Simulation summary

Ga3AlP3As (Pmm2), Se_{P} defect (site 3 of 6), 1 in 12 / MACE-MPA-0 (machine-learned potential) / substitutional energy: -0.01 eV
AgCd2InSe4 (I-42m), Zn_{Ag} defect, 1 in 4 / DFT-PBEsol / substitutional energy: -0.20 eV
W2Cr2CN3 (P-6m2), Si_{C} defect, 1 in 4 / PET-OMAD-S (machine-learned potential) / substitutional energy: 1.39 eV
Fe2Si (P-3m1), Be_{Si} defect, 1 in 12 / DFT-PBEsol / substitutional energy: 0.95 eV
1T-TiS2, Nb_{Ti} defect, 1 in 9 / r²SCAN+D3(BJ)-ATM / substitutional energy: 1.04 eV
InGa3P3As (R3m), Sb_{As} defect, 1 in 4 / DFT-r2SCAN / substitutional energy: 1.16 eV
ZrNbRuC (P-6m2), Ti_{Nb} defect, 1 in 8 / r²SCAN+SOC (remark: doubtful: it includes the strain energy of another functional's geometry) / substitutional energy: -0.48 eV
2H-CuAlO2, Mn_{Cu} defect, 1 in 8 / r²SCAN+rVV10 / substitutional energy: -0.37 eV